Calculated properties

O3c vacancy with Ta and Al neighbors in HfO2 under Δμ(O) = −2 eV; r2SCAN (Freysoldt); trap depth of the first electron 1.43 eV; E_opt of the first trapped electron 2.71 eV; correlation energy U of the defect center 0.110 eV; binding energy (BE) 0.753 eV